DFT results

Hf5In3 (P4/mmm) | r2SCAN | states at Fermi level with spin-orbit coupling: 0.78 per eV per atom
Ag3Au (I4/mmm) | r2SCAN | bulk modulus: 114 GPa
Ba2CuN2 (I4/mmm) | r2SCAN | magnetic moment: 0.20 μB per atom
Ca(O2)2 (P2/m) | r²SCAN+rVV10 | electron mass (at 8° from the normal to the bc plane): 14 m_e | electron mass (at 8° from c): 21 m_e
Na2BaCd2Sn2 (R-3m) | r2SCAN | quadrupole coupling size (Ba): 3.87 MHz | highest NQR line (Ba): 1.93 MHz | field gradient Vzz (Cd): 18.1 ×10²¹ V/m² | field gradient's asymmetry (Cd): 0.00 | field gradient Vzz (Sn): -6.26 ×10²¹ V/m² | field gradient's asymmetry (Sn): 0.00
InTi2Br8 (C2/m) | HSE06 | calculated least direct gap: 1.07 eV
Cs3Nb2I9 (P63/mmc) | r²SCAN+rVV10 | electron mass (in the ab plane): 28 m_e | electron mass (along c): 15 m_e
ZrRhPt (P63/mmc) | r2SCAN | states at the Fermi level: 0.56 per eV per atom
C8H12Br2O (P-1) | r²SCAN+rVV10 | electron density of states mass: 5.0 m_e | effective density of conduction states at 300 K: 2.8e+20 per cm³ | distance to the next conduction band: 0.07 eV | hole mass: 6.5 m_e | hole density of states mass: 9.6 m_e | effective density of valence states at 300 K: 7.5e+20 per cm³
Sc5Zr (P-62m) | r2SCAN | mean Bader basin volume (Sc): 18.6 Å³ | mean Bader basin volume (Zr): 52.2 Å³
Ca2AgIn (Pmma) | r2SCAN | width of hyperbolic range: 0.00 eV | mean interband ε2 from 800 to 2500 nm: 20
LiBaScBr6 (P-31c) | r²SCAN+rVV10 | energy above hull: 50 meV/atom | cohesive energy: 3.94 eV/atom | density: 3.87 g/cm³
YIrC (P42/mmc) | r2SCAN | bulk modulus: 150 GPa
Rb3K3ZnF8 (R-3m) | r2SCAN | electron mass (in the ab plane): 0.60 m_e | electron mass (along c): 0.65 m_e
Y8C3O2 (C2/m) | r2SCAN | elastic constant (C11): 172 GPa | elastic constant (C12): 47.3 GPa | elastic constant (C13): 36.4 GPa | elastic constant (C22): 170 GPa | elastic constant (C23): 36.2 GPa | elastic constant (C33): 183 GPa
Mg3Co2Ga (Fd-3m) | r2SCAN | field gradient Vzz (Mg): -1.41 ×10²¹ V/m² | field gradient's asymmetry (Mg): 0.62 | quadrupole coupling size (Mg): 6.80 MHz | highest NQR line (Mg): 1.92 MHz | field gradient Vzz (Co): -2.57 ×10²¹ V/m² | field gradient's asymmetry (Co): 0.00
C4H12AgCsN2O8S4 (C2/c) | HSE06 | calculated band gap: 5.92 eV
FrAcMnSe3 (Cmcm) | r²SCAN+rVV10 | field gradient Vzz (Ac): 17.6 ×10²¹ V/m² | field gradient's asymmetry (Ac): 0.04
CaSnO3 (I4/mcm) | r2SCAN | electrons per atom (filled shells, Sn 5s): 0.6 | band centre from the valence band top (filled shells, Sn 5s): -6.41 eV | electrons per atom (filled shells, Sn 5p): 0.9 | band centre from the valence band top (filled shells, Sn 5p): -3.58 eV | electrons per atom (filled shells, O 2p): 5.2 | band centre from the valence band top (filled shells, O 2p): -1.66 eV
LaCeH2S2 (P-6m2) | r2SCAN | nearest neighbours (Ce–H): 2.32 Å | nearest neighbours (La–H): 2.32 Å | nearest neighbours (Ce–S): 2.99 Å
CaAg3Pd4O12 (Im-3) | r2SCAN (remark: metallic, and in good metals electrons carry most of the heat) | bulk over shear modulus: 3.52 | longitudinal sound speed: 6.09 km/s | transverse sound speed: 2.76 km/s | mean sound speed: 3.12 km/s | Debye temperature: 414 K | minimum lattice thermal conductivity: 1.3 W/(m K)
Tl2HgMnBr6 (P-1) | r²SCAN+U+rVV10 | volume: 30.6 Å³ per atom
NaLiMnCl6 (P312) | r²SCAN+U | electron effective mass: 4.30 electron masses
Sr2Mn(PO4)(P2O7) (P21/c) | r²SCAN+U | log moment slope with log volume: 0.11 | hydrostatic bulk modulus: 66.6 GPa